Computed values

| Crystal | System | Functional | Remark | Nuclear quadrupole coupling constant C_Q of ¹⁷O [MHz] | Asymmetry parameter η of the electric field gradient tensor |
|---|---|---|---|---|---|
| low-density a-InGaZnO₄ model with ρ = 5.53 g·cm⁻³ | O atom (bonded to 2 In and 2 Zn at 1.92 to 2.21 Å), defect-free, quenched sample 7 | r²SCAN | such values missed their lab check; a learned potential made the glass | -1.05 | 0.24 |